Crystal, Case, Theory, Result
"zinc and tin co-doped AlN, hexagonal BN-like polymorph with planarity enforced, 12.5% and 12.5% of cation sites respectively", "fully relaxed, single Al36Zn6Sn6N48 SQS", r2SCAN+rVV10, effective coordination number of Al 4.3; mean bond length of Al 1.941 Å; effective coordination number of Sn 4.6; mean bond length of Sn 2.077 Å; effective coordination number of Zn 4.4; mean bond length of Zn 2.073 Å
"iron-doped AlN, hexagonal BN-like polymorph with planarity enforced, 8.33% cation-site doping", "fully relaxed, single Al44Fe4N48 SQS", r2SCAN+rVV10, effective coordination number of Al 4.7; mean bond length of Al 1.947 Å; effective coordination number of Fe 4.8; mean bond length of Fe 2.016 Å; effective coordination number of N 4.7; mean bond length of N 1.951 Å
"rock salt-type AlN:In,Y (8.33% In, 8.33% Y, relative to all cations)", "fully relaxed, single Al40In4Y4N48 SQS", r2SCAN+rVV10, effective coordination number of Al 5.7; mean bond length of Al 2.053 Å; effective coordination number of Y 5.9; mean bond length of Y 2.248 Å; effective coordination number of In 5.8; mean bond length of In 2.195 Å
zinc blende AlN co-doped with 4.17% Ca and 4.17% Ge on the cation sites, "fully relaxed, single Al44Ca2Ge2N48 SQS", r2SCAN+rVV10, effective coordination number of Al 4.0; mean bond length of Al 1.894 Å; effective coordination number of Ge 4.0; mean bond length of Ge 1.880 Å; effective coordination number of Ca 4.0; mean bond length of Ca 2.203 Å
tetragonal (P42/nmc) phase of ZrO2 with cation-site Al on 6.25% of cation sites and anion-site Cl on 3.12% of anion sites, "fully relaxed, single Zr30Al2O62Cl2 SQS", r2SCAN+rVV10, effective coordination number of Al 4.0; mean bond length of Al 1.810 Å; effective coordination number of Zr 6.3; mean bond length of Zr 2.144 Å; effective coordination number of O 3.0; mean bond length of O 2.111 Å
zinc blende AlN co-doped with 25% Mg and 8.33% W on the cation sites, "fully relaxed, single Al32Mg12W4N48 SQS", r2SCAN+rVV10, effective coordination number of Al 3.8; mean bond length of Al 1.893 Å; effective coordination number of Mg 3.8; mean bond length of Mg 2.045 Å; effective coordination number of W 4.0; mean bond length of W 1.869 Å
layered hexagonal polymorph of AlN (kept unbuckled) containing 8.33% silicon in its cation sublattice and 8.33% carbon in its anion sublattice, "fully relaxed, single Al44Si4C4N44 SQS", r2SCAN+rVV10, effective coordination number of Al 4.6; mean bond length of Al 1.948 Å; effective coordination number of Si 4.1; mean bond length of Si 1.837 Å; effective coordination number of N 4.5; mean bond length of N 1.938 Å
zinc blende Al0.75Sc0.25N co-doped with 8.33% Zn and 8.33% Zr on the cation sites, "fully relaxed, single Al28Sc12Zr4Zn4N48 SQS", r2SCAN+rVV10, effective coordination number of Al 4.0; mean bond length of Al 1.911 Å; effective coordination number of Sc 4.0; mean bond length of Sc 2.070 Å; effective coordination number of Zn 3.9; mean bond length of Zn 2.044 Å